rev-vdW-DF2 run on reaction Rh(acac)(cod)* → Rh(cod)* + acac* on Rh(211) precovered with 7.9 NH per nm², 1.78 nm² cell, acac: acetylacetonate, cod: 1,5-cyclooctadiene (remark: this method missed its lab check on clean surfaces' barriers) finished: activation barrier from the adsorbed reactant = 0.98 eV
optB88-vdW//rev-vdW-DF2 run on CH₃CH₂I* → C₂H₅* + I* on acac-precovered Ru(0001) (2.5 acac/nm²), 1.59 nm² cell, acac: acetylacetonate (remark: the same calculation in rev-vdW-DF2 missed its lab check on clean surfaces' barriers) finished: activation barrier from the adsorbed reactant = 0.41 eV, reverse activation barrier from the separately adsorbed products = 1.48 eV